First-principles data

crystal & space group & case & method & remark & formation energy from the elements [eV atom⁻¹] & experiment \\
\hline
ordered AlP0.8Sb0.2 & Cm & - & PBEsol & - & -0.45 & - \\
ordered In0.875Al0.125P0.5As0.5 & Pm & - & PET-MAD-S 1.6 (machine-learned potential) & - & -0.40 & - \\
SrCrMn2F8 & Cmmm & - & HSE06 & not the ground state & -3.12 & - \\
RbZn2BO3Cl2 & R32 & - & optB88-vdW & doubtful: it includes the strain energy of another functional's geometry & -2.07 & - \\
BaIrRh2In4 & R-3m & - & OFR2 & doubtful: it includes the strain energy of another functional's geometry & -0.37 & - \\
TaNbCSe2 & Cm & - & HSE06+D3(BJ) & - & -0.94 & - \\
ordered Ba0.5Sr0.5SnN2 & I-4 & - & MACE-MPA-0 (machine-learned potential) & - & -0.33 & - \\
Ta6NbWC4N4 & Fmm2 & - & r2SCAN+SOC & doubtful: it includes the strain energy of another functional's geometry & -0.79 & - \\
Cs2LiSb & Cmcm & - & r²SCAN & - & -0.63 & - \\
Al2Ga2NPAs2 & C2 & - & WC & doubtful: it includes the strain energy of another functional's geometry & -0.44 & - \\
HfSn3S4Se4 & Cm & sheet, 1 layer & TM & doubtful: it includes the strain energy of another functional's geometry & -0.69 & - \\
chalcopyrite zinc tin arsenide & - & - & HSE06 & - & -0.28 & formation enthalpy -58.6 kJ/mol, or -0.152 eV/atom \\
CaMgYZn & P4mm & - & PET-OMAD-S (machine-learned potential) & - & -0.20 & - \\
MgZrRhZn & F-43m & - & r²SCAN & - & -0.51 & - \\
TaRu2In & P4/mmm & - & PBEsol & - & -0.32 & - \\
Na5HCl4 & I4/mmm & - & r²SCAN & - & -1.71 & - \\
BaAlGa3O7 & P6_3 & - & PBEsol & - & -2.40 & - \\
Mg2Hg2SeTe3 & Pm & - & LAK & - & -0.53 & - \\
La4BBrCl4 & C2/m & - & r²SCAN & - & -1.94 & - \\
Ni7Cu2 & P-31m & - & PBEsol & - & 0.03 & - \\
Pu4SO3F4 & I-42m & - & r²SCAN & doubtful: it includes the strain energy of another functional's geometry & -3.50 & - \\
Ru4IrNiAl4 & P4mm & - & r²SCAN & - & -0.53 & - \\
BaZn2Al & R3m & - & PBEsol & - & -0.17 & - \\
Cu2BiSbS2F4 & Amm2 & - & rSCAN & doubtful: it includes the strain energy of another functional's geometry & -1.40 & - \\
Sc3AgIn2 & P-3m1 & - & BEEF-vdW & doubtful: it includes the strain energy of another functional's geometry & -0.34 & - \\
CuAg3Mo2Te8 & F222 & - & r2SCAN+rVV10 & - & -0.05 & - \\
YHSe2 & P21/m & - & LDA & doubtful: it includes the strain energy of another functional's geometry & -1.18 & - \\
Pd4Cu3Al2 & P-3m1 & - & PBEsol & - & -0.54 & - \\
Ti8Nb & I4/mmm & - & HSE06 & doubtful: it includes the strain energy of another functional's geometry & 0.10 & - \\
La2Zn2AsSbO2 & P4mm & - & r²SCAN & - & -2.01 & - \\
MgLaPdAg & R3m & - & r2SCAN-L & doubtful: it includes the strain energy of another functional's geometry & -0.50 & - \\
ordered MoTa1.5Nb0.5AlC3 & Pm & - & PET-MAD-S 1.6 (machine-learned potential) & - & -0.29 & - \\